DFT results

[PET-OMat-S (machine-learned potential)] CoAl2O4 [Fd-3m], -3.6% uniaxial strain along [110], other dimensions held: energy relative to the unstrained cell = 13.65 meV/atom, uniaxial stress, positive in tension = -13.08 GPa